Computed values

Task: estimate the DFT-LDA result for RbAg3Br4 [Pm-3m] (remark: doubtful: it includes the strain energy of another functional's geometry).
Answer: mixing enthalpy with respect to Fm-3m RbBr and Fm-3m AgBr 146.7 meV/atom